First-principles data

[optB88-vdW] ZrSSe (No. 156): C33 = 42.45 GPa, C44 = 11.74 GPa